Simulation summary

With PET-OMAD-S (machine-learned potential), we obtain for monoclinic Cs2Hg2Se3 (C2/m, no. 12) a heat of formation of -0.67 eV/atom.

Experimentally, unstrained CdMoO6Te (tetragonal, P-421m) has a band gap of 3.59 eV. With PBE0, we obtain for tetragonal CdMoO6Te (P-42_1m, no. 113) (+3% axial strain in the [110] direction) a theoretical band gap E_g of 5.01 eV.

With MS0, we obtain for orthorhombic C2Cl4N3P (Cmcm, no. 63) (at p = 1 GPa) (remark: doubtful) an electron effective mass m* of 3.80 m_e.

With MACE-MPA-0 (machine-learned potential), we obtain for hexagonal CdCeCu (P-62m, no. 189) (remark: doubtful: it relaxed to a cell whose proportions differ from the given one's by over 8%) a heat of formation of -0.17 eV/atom.